ωB97M-V//ωB97X-D3(BJ) predicts that the gas-phase fragmentation of SbOF$_3$⁺ to O⁺ and neutral SbF$_3$ (remark: not checked against measurements) has a D(0 K) of 4.03 eV. r2SCAN predicts that the Σ59 (7-13)[11-2] symmetric tilt grain boundary in rock-salt ZrN has a minimum N-N internuclear distance of 2.81 angstrom, a shortest N–Zr interatomic distance of 2.13 angstrom and a minimum Zr-Zr internuclear distance of 3.00 angstrom. rev-vdW-DF2//r²SCAN+rVV10 predicts that the reaction BuSH → C4H9S* + H* (by C-H scission; BuSH = butanethiol) on bare Ru(0001) slab (1.01 nm² of surface per supercell) (remark: r2SCAN+rVV10 missed its lab check on barriers) has a barrier height measured from the adsorbed state of 0.50 eV and a transition-state energy relative to the separated reactants of -1.27 eV. r²SCAN+rVV10 predicts that the etch step (*Si)2(*SiH)Si(NH2) + HF(g) + H2O(g) → (*Si)2SiF(NH2) + *SiH2 + H2O(g) (HF breaking the Si-Si dimer bond, with H2O as the proton's relay) on (NH$_2$ + H)/Si(100)-(2×1) (one pair on each dimer, every NH$_2$ on the same side of the row) (simulation box with 1.18 nm² in-plane area) has a zero-point vibrational energy (ZPVE) correction to the barrier height from the adsorbed state of -0.12 eV, a zero-point energy correction to the TS energy with respect to the isolated reactants of 0.07 eV, an E$_{coads}$(with ZPE) − E$_{coads}$(without ZPE) for both molecules before reaction of 0.19 eV and a ΔE$_{ZPE}$ (separated reactants → separated products) of 0.03 eV. PBEsol ΔSCF on r²SCAN+rVV10 geometries predicts that a C atom (bonded to 3 H and C) of intact adsorbed butanal on Mo(110) (clean surface) (θ = 0.89 nm⁻²) (remark: not checked against measurements; the hole is probably overscreened in this small cell) has a core-level C 1s binding-energy shift (relative to C bonded to 3 H and C in gaseous butanal, after adding the adsorbate-free surface's work function) of -1.04 eV. r²SCAN+rVV10 predicts that one Zr atom on free-standing pristine monolayer 1T-PtS2 (at the transition state for passing through) has a sheet distortion energy (E$_{dist}$) of 7.65 eV. r2SCAN predicts that a Zn atom (neighbours O at 1.91, 1.91 and 2.06 Å; nearest metal Ga at 3.05 Å; 2.19 Å from the defect) at an O vacancy (charge +2; the missing O was bonded to 1 In and 3 Zn; nearest metals Zn at 2.2 Å, In at 2.2 Å, Zn at 2.4 Å, Zn at 2.5 Å and Zn at 3.3 Å) in amorphous InGaZnO4 (remark: not checked against measurements; a learned potential made the glass; without the cell's charged background, about 0.2 eV higher per unit of positive charge; with the core hole its sign may differ) has a Zn 1s binding energy shift without final-state effects, relative to the Zn average in the defect-free film of 1.20 eV and a change in the atom's initial-state Zn 1s binding energy on introducing the defect of 1.15 eV. r²SCAN-D4//ωB97X-D3(BJ) predicts that the ZrCl$_4$ + NH$_3$ dissociation channel of the isolated ZrCl$_4$(NH$_3$) molecule (remark: not checked against measurements) has a bond cleavage energy at 0 K of 0.90 eV. rev-vdW-DF2//r²SCAN+rVV10 gives the reaction [CHO2]* + MoO2Cl2 → Cl* + [CHO2]MoO2Cl at a full inhibitor layer of HCOOH (bound by HCOOH + OH* → CHO2* + H2O; 4.1 per nm²) on non-crystalline SiO$_2$ with 4.1 surface OH groups per square nanometer (1.45 nm² of surface per supercell) (remark: not checked against measurements; an unconfirmed saddle; one patch of a glass that a learned potential made; the slab has a lower form) a transition-state energy relative to the separated reactants of 1.03 eV and a barrier height measured from the adsorbed state of 1.77 eV. ωB97M(2)//PBE0-D3(BJ) gives the gas-phase reaction Al(Me-amd)(C2H5)2 → AlH(Me-amd)(C2H5) + C2H4 (Me-amd: N,N'-dimethylacetamidinate) (remark: the same calculation in ωB97M-V missed its lab check) a molar reaction enthalpy at 298 K of 120.6 kJ/mol. PBE0-D3(BJ)//ωB97X-D3(BJ) predicts that gaseous AlF3(CO) (name: carbonyltrifluoroaluminium) (remark: not checked against measurements) has an ionisation energy (vertical) of 13.57 eV, a VEA of 0.34 eV, an EA_adiab of 1.48 eV and an anion vertical detachment energy of 2.70 eV. ωB97M-V without VV10//ωB97X-D3(BJ) predicts that gaseous Sn(OH)(dmap) (name: (1-dimethylamino-2-propoxo)(hydroxo)tin) (remark: not checked against measurements) has a mean static electronic polarizability ⟨α⟩ of 17.8 Å3. r2SCAN gives Co at the Σ3 (111)[1-10] symmetric tilt grain boundary in fcc Cu (substituting for Cu 2.1 Å from the boundary plane, one solute atom per 0.66 nm²) (remark: this method missed its lab check) an E$_{seg}$ relative to a substitutional site in bulk Cu (negative if bound) of 0.01 eV. RPBE predicts that the Σ3 (110) twist grain boundary in bcc Ta (remark: the same calculation in r2SCAN missed its lab check) has a grain-boundary energy, γ$_{GB}$ of 0.258 J m⁻². RPBE//rev-vdW-DF2 gives the surface reaction SiF$_2$(a) → SiF(a) + F(a) on the Si termination of hexagonal MoSi$_2$(10$\bar{1}$1) (remark: not checked against measurements) a reaction energy with each species adsorbed separately of 0.07 eV. RPBE//r²SCAN+rVV10 gives the reaction Cl(g) → Cl(surface) on β-Si$_3$N$_4$(10$\bar{1}$0) after adsorption of 3.0 chlorine atoms per nm² on the clean surface (periodic surface cell, 1.32 nm² in area) (remark: not checked against measurements; a rebuilt layer, which a real surface needn't reach) an average reaction energy from zero to this coverage of -4.15 eV. r²SCAN+rVV10 predicts that the removal of one surface atom as GeF2(g) on HF adsorbed on clean Ge(100)-p(2×2) with tilted dimers, 1.6 molecules nm⁻² (periodic surface cell, 1.28 nm² in area) (remark: not checked against measurements; an upper bound) has an energy cost of removal at the easiest site found, with any ligands abstracted from the surface of 3.44 eV. r²SCAN+rVV10 predicts that the reaction O-H* + O-MoO2Cl* → (O)2MoO2* + HCl (later ligand exchange; following O-H* + MoO2Cl2 → O-MoO2Cl* + HCl; the grafted Mo is bonded to two O and one OH of the surface) on hydroxylated monoclinic HfO2(001), with 7.6 bridging OH per nm² (1.06 nm² cell) (remark: the saddle covers only part of the step) has a net charge of the reacting O atom from Bader analysis of the transition state of -1.32 e, a net charge of the reacting H atom from Bader analysis of the transition state of 0.62 e, a net charge of the reacting Mo atom from Bader analysis of the transition state of 2.72 e and a net charge of the reacting Cl atom from Bader analysis of the transition state of -0.72 e. PBEsol predicts that polar orthorhombic (Pca21) ZrO$_2$ with Ga on 6.25% of the cation sites and compensating vacancies on 1.56% of the O sites (coherently strained (111) film, 0% biaxial, disorder represented by one Zr$_{30}$Ga$_2$O$_{63}$ quasirandom cell, single ferroelectric domain, 1-axis long, 3-axis parallel to the fluorite-referenced polarization) (remark: not checked against measurements) has a C$_{44}$ of 66 GPa, a C$_{55}$ of 58 GPa and a C$_{66}$ of 94 GPa. HISS gives the Cd$_\text{Al}$ defect in aluminum nitride (net magnetization 1 μB (q = 0), 0 μB (q = -1)) (remark: from an extrapolated curve; such barriers missed their lab check, and real ones can be far lower) a ΔE$_b$ for hole capture, q = -1 (classical, from potential energy curves along the configuration coordinate) of 0.20 eV. r²SCAN-D4//ωB97X-D3(BJ) predicts that the gas-phase ligand-exchange reaction MoO$_2$I$_2$ + SiH$_2$Cl$_2$ → MoH(O)$_2$I + SiHCl$_2$I (remark: not checked against measurements) has a ΔH of reaction at 298 K of 65.8 kJ/mol. PBEsol on r²SCAN+rVV10 geometries predicts that a free-standing (100) film of 6 cation layers cut from antipolar orthorhombic (Pbca) ZrO2 (indexed on a 10.1 × 5.3 × 5.1 Å cell, with 1 H2O taken up on each face per 27 Å² cell) (remark: not checked against measurements) has a relative energy ΔE taking the bulk m-phase (P21/c) and isolated H$_2$O at 0 K as zero of 234.0 meV per cation and an energy of the parent bulk crystal relative to the bulk monoclinic (P21/c) phase of 41.0 meV per cation. r2SCAN predicts that a Ga atom (bonded to 4 O; 3.83 Å from the defect) at interstitial H (charge -1; as a hydroxyl; nearest metals Zn at 2.4 Å, Zn at 2.4 Å, In at 2.6 Å, Zn at 2.7 Å and Zn at 2.7 Å) in a-InGaZnO (In:Ga:Zn = 1:3:6) (remark: such values missed their lab check; a learned potential made the glass; metals trap two of the electrons, and in HSE06 such forms are almost never as stable as charge +1) has a ⁷¹Ga quadrupole coupling C_Q (eQV_zz/h) of 18.4 MHz and an asymmetry parameter η of the electric field gradient tensor of 0.31. ωB97M-V//PBE0-D3(BJ) gives the gas-phase reaction Ta(CH3O)5 → Ta(CH3O)3(HCHO) + CH3OH (remark: not checked against measurements) a molar reaction enthalpy at 298 K of 186.7 kJ/mol.